O_i near the a-ZrO2/a-Al2O3 interface (1.2 Å from interface 2 inside amorphous Al2O3, coordinated by 1 Al + 1 O + 1 Zr in the 0 charge state and by 2 Al + 1 Zr in the -2 state) was studied in HISS (remark: one site in one model; the defect moves or rebonds away from this site; not converged with the cell's size; its depth differs with its charge; the same calculation in HSE06 missed its lab check), where its effective correlation energy U_eff at charge state -1 equals -1.07 eV. The band of the symmetric Si-Cl stretch of Cl bonded to Si (mixed with the skeletal bend at Si bonded to Cl, two O and Si; one mode per cell) at the reacting site after the step O-H* + O-Si(SiCl3)Cl2* → (O)2Si(SiCl3)Cl* + HCl (earlier: Si2Cl6 binds at O-H and loses Cl as HCl; SiCl3 = trichlorosilyl) on amorphous InGaZnO4 with 6.9 OH per nm² (1.2 nm² cell) was studied in PBEsol (remark: not checked against measurements; one small patch, and a learned potential made the glass; another conformer than in r2SCAN+rVV10; a dipole slope is far from the other methods'; the product may have lower forms; less sure, as it couples to atoms that were held), where its surface-normal component of the infrared intensity per cell equals 41 km/mol. gaseous AsH(NEtMe)2 (name: bis(ethylmethylamino)arsine) was studied in r2SCAN-D4//ωB97X-D3(BJ) (remark: not checked against measurements), where its IP_vert equals 7.18 eV and its AIE equals 6.96 eV. Within HSE06, C on Al's site next to Y on Al's site in alpha-Al2O3 (R-3c) (charge +2, spin 1/2, about C1 symmetry, nucleus: O with 2 Al at 1.76 to 1.81 Å and 1 Y at 2.02 Å, 2.39 Å from the atom with the most spin) is found to have a ¹⁷O isotropic hyperfine coupling constant of -14.8 MHz, a ¹⁷O anisotropic HFCC A_aniso (A∥ = A_iso + 2A_aniso) of -11.7 MHz, a ¹⁷O nuclear quadrupole coupling e²Qq/h of -2.07 MHz, an electric field gradient asymmetry parameter of 0.65, a Voronoi spin population of the atom of 0.067 electrons and an integrated s spin density inside the atomic PAW sphere of 0.002 electrons. Ru diffusion along the coincidence interface of Rh(111) with Si-terminated 3C-SiC(111) (matched at 4:3 surface cells, rotated by 30°, SiC strained by 0.7% and 0.7%) was studied in RPBE (remark: the same calculation in r2SCAN missed its lab check; an idealized interface; not relaxed in its magnetic state), where its minimum activation energy over directions, referenced to bulk diffusion equals -0.51 eV and its ΔQ + E_seg for the direction of lowest activation energy, with ΔQ = Q_gb − Q_bulk equals -0.51 eV. The reaction 1/2 O2(g) → O(surface) on O-covered Au(111) at a coverage of 6.9 O atoms/nm², starting from the clean surface (0.87 nm² surface cell) was studied in RPBE//r2SCAN+rVV10 (remark: r2SCAN+rVV10 missed its lab check; a rebuilt layer, which a real surface needn't reach), where its cumulative average reaction energy up to this coverage, starting from zero equals 0.25 eV and its interval-averaged reaction energy (coverage from 4.6/nm² to the current coverage) equals 0.01 eV. Within harmonic transition-state theory on optB88-vdW//rev-vdW-DF2, the reaction Al(acac)(CH3)2* → Al(acac)(CH3)* + CH3* on Al-terminated Ni2Al3(10-11) (acac: acetylacetonate) (remark: the same calculation in rev-vdW-DF2 missed its lab check on barriers) is found to have a log10 of the rate constant of the forward reaction in s⁻¹ at 200 °C of 7.3, a log10 of the rate constant of the forward reaction in s⁻¹ at 300 °C of 8.1, a log10 of the rate constant of the forward reaction in s⁻¹ at 400 °C of 8.7, a log10 of the backward rate constant in site⁻¹ s⁻¹ at 300 °C and unit coverages of 4.4 and a log10 of the reactive sticking probability at 300 °C of 0.0. An O atom (bonded to 1 Ga and 2 Zn; 3.81 Å from the defect) at interstitial H (charge -1; as H on metal; nearest metals Zn at 1.6 Å, Zn at 1.7 Å, Ga at 2.5 Å, Zn at 2.9 Å and Zn at 2.9 Å) in Ga-Zn-O in the amorphous phase (Ga:Zn at. ratio 1:2) was studied in r²SCAN (remark: not checked against measurements; a learned potential made the glass; usually not the lowest form at this charge; includes a lasting rearrangement of the glass; without the cell's charged background, about 0.2 eV higher per unit of positive charge; with the core hole its sign may differ), where its initial-state O 1s core-level shift (CLS) from the mean O binding energy in the defect-free film equals 0.04 eV and its initial-state chemical shift of the O 1s XPS binding energy from the same atom's defect-free value equals -0.17 eV. Al on Zr's site next to La on Hf's site in HfZrO4 (Pc) (polar orthorhombic phase, Hf and Zr in alternate (001) planes, charge -1, spin 1/2, about C1 symmetry, nucleus: La with 8 O at 2.32 to 2.77 Å, part of the defect, 2.49 Å from the atom with the most spin) was studied in r2SCAN on HSE06 geometries (remark: this charge is never the stable one; the isotropic part lacks core polarization), where its A_iso(¹³⁹La) equals 49.0 MHz and its b(¹³⁹La) (A∥ = a_iso + 2b) equals 19.3 MHz. Within LDA on r2SCAN+rVV10 geometries, (001)-oriented polar orthorhombic Hf0.5Zr0.5O2 (space group Pca2_1) between short-circuited (110)-oriented tungsten electrodes (monodomain ferroelectric 8 cation layers thick, bcc W strained to be commensurate with it, ordered cation sublattice, sharp interfaces, zero of polarization at cubic fluorite) (remark: the same calculation in r2SCAN+rVV10 missed its lab check; includes any change in the interface's bonding) is found to have a ferroelectric modulation of the electron barrier height (polarisation away from minus towards the electrode) of -0.43 eV. The reaction In-O + NH3 → In-NH2 + H-O of one molecule with one In-O bond in amorphous In2O3 (at one 2.15 Å bond picked as typical, with the attacked In bonded to 5 O, and the leaving O to 4 In at angles of 99°, 102° and 107° to the bond, before the molecule comes) was studied in r2SCAN+rVV10 (remark: a learned potential made the glass), where its Bader charge on the attacked In atom equals 1.90 e and its leaving O Bader charge equals -1.28 e. A substitutional molybdenum atom (Mo_C) in diamond (carbon) (charge -1, spin 1/2, about D2d symmetry, nucleus: C with 3 C at 1.50 Å and 1 Mo at 1.86 Å, 1.86 Å from the atom with the most spin, mean of 4 alike) was studied in HSE06, where its ¹³C isotropic hyperfine parameter a_iso equals -13.8 MHz, its axial component b of the carbon-13 hyperfine tensor (A∥ = a + 2b) equals 0.65 MHz, its Voronoi spin population of the atom equals 0.019 electrons, its integrated s spin density inside the atomic PAW sphere equals -0.002 electrons and its N_p↑ − N_p↓ in the atom's PAW sphere equals -0.012 electrons. Within r2SCAN with semicore states, an O atom (bonded to 3 In and 1 Ga at 2.02 to 2.22 Å) in In-Ga-O in the amorphous phase (In:Ga at. ratio 3:1) (undefected host, quenched structure no. 7) (remark: such values missed their lab check; a learned potential made the glass) is found to have a ¹⁷O NMR quadrupolar coupling parameter C_Q of 3.24 MHz. Within PBEsol ΔSCF on r2SCAN+rVV10 geometries, a C atom (bonded to 3 H and N; one of 2 alike) of intact adsorbed 1,3-dimethylimidazol-2-ylidene on bare (0001)-oriented cobalt surface (at a coverage of 1.19/nm²) (remark: not checked against measurements; the hole is probably overscreened in this small cell) is found to have a core-level C 1s binding-energy shift (relative to C bonded to 3 H and N in gaseous IMe, after adding the adsorbate-free surface's work function) of -0.79 eV. The reaction Ta(NMe2)5 → Ta(NMe2)4* + NMe2* (dissociative adsorption) on adsorbate-free α-quartz SiO2(0001) slab capped by siloxane linkages (1.44 nm² supercell) was studied in RPBE//r2SCAN+rVV10 (remark: not checked against measurements), where its pre-reaction adsorption energy (negative = energetically favorable) equals 0.45 eV. Within PBEsol on HSE06 geometries, the hydrogen–fluorine complex (H_i–F_O) in C-type yttrium(III) oxide (charge -1, spin 1/2, about C1 symmetry, nucleus: Y with 5 O at 2.20 to 2.34 Å and 1 F at 2.35 Å, with the most spin) is found to have a Voronoi spin population of the atom of 0.191 electrons.